Simulation summary

| formula | case | method | remark | result |
|---|---|---|---|---|
| amorphous MoO3 with 4.1 OH per nm² (a model of molybdenum's native oxide), carrying the product of O-H* + Ru(acac)2(CO)2 → O-Ru(acac)(CO)2* + Hacac | reaction Ru(acac)(CO)2* + H2 → RuH(CO)2* + Hacac, 1.46 nm² cell | rev-vdW-DF2//r2SCAN+rVV10 | not checked against measurements; one patch of a glass that a learned potential made; the precursor's own reaction is doubtful | reaction energy before product desorption, relative to the separated reactants -0.22 eV; overall energy change of reaction from isolated reactants to isolated products 0.95 eV; desorption energy of the gaseous by-product 1.18 eV |
| clean (10-10) facet of Ru | MoO2Cl2 adsorbed on a full inhibitor layer of aniline (bound by aniline → C6H6N* + ½ H2; 3.3 per nm²), 0.92 nm² cell | transition-state theory on r2SCAN+rVV10 | not checked against measurements; r2SCAN+rVV10's magnetism here may be an artefact; the inhibitors move aside, over an unknown barrier; with estimated vibrations | Arrhenius activation energy for molecular desorption (400 °C) 0.99 eV; log₁₀ of the Arrhenius prefactor for desorption of the intact molecule, in s⁻¹, at 400 °C 17.4; log10(k_des/s⁻¹) for molecular desorption at 250 °C 7.8; log10(k_des/s⁻¹) for molecular desorption at 400 °C 9.9; log10(k_des/s⁻¹) for molecular desorption at 550 °C 11.3 |
| hydroxylated (-111) surface of monoclinic HfO2 with terminal and bridging OH coverages of 2.3 and 2.3 nm⁻², respectively | reaction [C4H9S]* + HfCl4 → Cl* + [C4H9S]HfCl3* at a full inhibitor layer of butanethiol (bound by BuSH + OH* → C4H9S* + H2O; 3.8 per nm²), 1.31 nm² cell, gas at 10 Pa | transition-state theory on rev-vdW-DF2//r2SCAN+rVV10 | not checked against measurements; from a constrained structure, not a true saddle; the top may be a constrained point on the way into the layer; the top of the way in, as none of the reaction's own was located; with estimated vibrations | activation energy of the reaction from the adsorbed state, from the local Arrhenius slope at 250 °C 0.73 eV; common logarithm of the forward reaction rate coefficient (per second, from the adsorbed state) at 250 °C 7.0; log10 of the forward turnover frequency in s⁻¹ at 250 °C, neglecting the reverse reaction -0.3 |
| amorphous RuO2 film on Ru(0001) bearing 3.8 OH/nm² (model of the native oxide on Ru) | reaction O-H* + Hf(NMe2)4 → O-Hf(NMe2)3* + HNMe2 (Hf(NMe2)4 = tetrakis(dimethylamido)hafnium) at a full inhibitor layer of pyridine (bound by pyridine → pyridine*; 1.9 per nm²), 1.57 nm² cell | rev-vdW-DF2//r2SCAN+rVV10 | not checked against measurements; its electronic state is in doubt; one patch of a glass that a learned potential made; the reference layer relaxed to a lower form | ΔE‡ relative to the separated reactants -1.19 eV; ETS(inhibited) − ETS(uninhibited), each at its best site 1.60 eV; reaction energy before product desorption, relative to the separated reactants -1.89 eV; overall energy change of reaction from isolated reactants to isolated products -2.20 eV |
| amorphous SiO2 with 4.1 OH per nm² | reaction [C2H3O2]* + CoCp(CO)2 → [C2H3O2]Co(C5H5)(CO)* + CO (CoCp(CO)2 = dicarbonyl(cyclopentadienyl)cobalt) at a full inhibitor layer of acetic acid (bound by AcOH + OH* → C2H3O2* + H2O; 3.4 per nm²), less one molecule per cell,, 1.45 nm² cell | r2SCAN+rVV10 | not checked against measurements; an unconfirmed saddle; one patch of a glass that a learned potential made; the slab has a lower form | ΔE‡ relative to the separated reactants 1.24 eV; activation barrier from the adsorbed state 1.93 eV |
| amorphous Si3N4 with 4.3 NH2 and 4.3 NH per nm² | H2O adsorbed on a full inhibitor layer of octylphosphonic acid (bound by OctPO3H2 + NH2* → PC8H18O3* + NH3; 4.3 per nm²), 1.16 nm² cell | ωB97M-V//r2SCAN+rVV10 | r2SCAN+rVV10 missed its lab check on layers' densities and losses; one patch of a glass that a learned potential made; the slab has a lower form | adsorption energy for molecular (undissociated) adsorption, negative if favourable -0.22 eV |
| bare Cu(110) | MoO2Cl2 adsorbed on a full inhibitor layer of aniline (bound by aniline → C6H6N* + ½ H2; 3.7 per nm²), less one molecule per cell,, 1.08 nm² cell, gas at 10 Pa | transition-state theory on optB88-vdW//r2SCAN+rVV10 | not checked against measurements; with estimated vibrations | log10(θ) at adsorption-desorption equilibrium for the intact molecule, 400 °C, reactions ignored 0.0 |
| clean (110) facet of W | reaction [C2H5O]* + HfI4 → I* + [C2H5O]HfI3 at a full inhibitor layer of ethanol (bound by EtOH → C2H5O* + ½ H2; 6.7 per nm²), 1.48 nm² cell, gas at 10 Pa | transition-state theory on rev-vdW-DF2//r2SCAN+rVV10 | not checked against measurements; a lower path may exist; from a constrained structure, not a true saddle; the top may be a constrained point on the way into the layer; with estimated vibrations | activation energy of the reaction from the adsorbed state, from the local Arrhenius slope at 250 °C 1.24 eV; common logarithm of the forward reaction rate coefficient (per second, from the adsorbed state) at 250 °C 0.2; log10 kr (reverse reaction, kr in s⁻¹) at 250 °C -0.1; log10 of the reaction probability at 250 °C -13.6 |
| clean amorphous Al2O3 | reaction [C6H6N]* + HfCl4 → Cl* + [C6H6N]HfCl3 at a full inhibitor layer of aniline (bound by aniline → C6H6N* + H*; 2.7 per nm²), less one molecule per cell,, 1.11 nm² cell | optB88-vdW//r2SCAN+rVV10 | not checked against measurements; one patch of a glass that a learned potential made | overall energy change of reaction from isolated reactants to isolated products 0.43 eV |
| clean (100) surface of TiN | reaction Mo(CO)6 → Mo(CO)5* + CO* at a full inhibitor layer of benzenethiol (bound by PhSH → C6H5S* + ½ H2; 2.8 per nm²), less one molecule per cell,, 1.78 nm² cell, gas at 10 Pa | transition-state theory on r2SCAN+rVV10 | not checked against measurements; its electronic state is in doubt; the inhibitors move aside, over an unknown barrier; the product can fall back, so it assumes a further step that takes 1 s; with estimated vibrations | log10 of the net rate per site in s⁻¹ at 150 °C, ignoring competing reactions -4.3; log10 of the net rate per site in s⁻¹ at 250 °C, ignoring competing reactions -6.5; log10 of the net rate per site in s⁻¹ at 350 °C, ignoring competing reactions -8.0 |
| clean (111) facet of Pt | reaction Ru(tmm)(CO)3 → Ru(tmm)(CO)3* (between the inhibitors; Ru(tmm)(CO)3 = tricarbonyl(trimethylenemethane)ruthenium) at a full inhibitor layer of pyridine (bound by pyridine → C5H4N* + ½ H2; 4.2 per nm²), less one molecule per cell,, 1.67 nm² cell | rev-vdW-DF2//r2SCAN+rVV10 | not checked against measurements; the inhibitors move aside, over an unknown barrier; the top may be a constrained point on the way into the layer | ΔE‡ relative to the separated reactants 0.67 eV; activation barrier from the adsorbed state 1.13 eV |
| bare Mo(110) | reaction [C6H13S]* + MoO2Cl2 → Cl* + [C6H13S]MoO2Cl* at a full inhibitor layer of hexanethiol (bound by HexSH → C6H13S* + ½ H2; 5.9 per nm²), less one molecule per cell,, 1.54 nm² cell, gas at 10 Pa | transition-state theory on r2SCAN+rVV10 | not checked against measurements; from a constrained structure, not a true saddle; the adsorbed precursor is ionized, so this holds only at about one per cell; the reference layer relaxed to a lower form; the top may be a constrained point on the way into the layer; with estimated vibrations | log10 of the pre-exponential factor for the reaction from the adsorbed state in s⁻¹ at 400 °C 12.2; common logarithm of the forward reaction rate coefficient (per second, from the adsorbed state) at 400 °C 4.0 |
| amorphous Ta2O5 with 4.7 OH per nm² after the reaction O-H* + Ru(EtCp)(dmpd) → O-Ru(EtCp)* + Hdmpd | reaction Ru(EtCp)* + H2 → RuH(EtCp)* + H* (with that H on an atom that held the fragment), 1.27 nm² cell | optB88-vdW//r2SCAN+rVV10 | not checked against measurements; a bond of the adsorbed molecule is much longer than in the gas; one patch of a glass that a learned potential made; the precursor's own reaction is doubtful; the slab has a lower form | activation barrier from the adsorbed state 1.24 eV |
| clean (111) facet of Ir | reaction Ru(EtCp)2 → Ru(EtCp)* + EtCp* (Ru(EtCp)2 = bis(ethylcyclopentadienyl)ruthenium), 1.02 nm² cell | RPBE//r2SCAN+rVV10 | r2SCAN+rVV10 missed its lab check on barriers; a higher saddle may lie on the way; crowded by its periodic images; the adsorbed molecule has a nearly broken bond | activation barrier from the adsorbed state 0.57 eV |
| clean (0001) facet of Co | reaction [C4H7O]* + MoCl5 → Cl* + [C4H7O]MoCl4* at a full inhibitor layer of butanal (bound by butanal → C4H7O* + ½ H2; 6.1 per nm²), less one molecule per cell,, 1.47 nm² cell, gas at 10 Pa | transition-state theory on rev-vdW-DF2//r2SCAN+rVV10 | not checked against measurements; from a constrained structure, not a true saddle; the adsorbed precursor is ionized, so this holds only at about one per cell; the product can fall back, so it assumes a further step that takes 1 s; the reference layer relaxed to a lower form; the top may be a constrained point on the way into the layer; with estimated vibrations | log10 of the net rate per site in s⁻¹ at 250 °C, ignoring competing reactions -5.6; log10 of the net rate per site in s⁻¹ at 400 °C, ignoring competing reactions -7.5; log10 of the net rate per site in s⁻¹ at 550 °C, ignoring competing reactions -8.7 |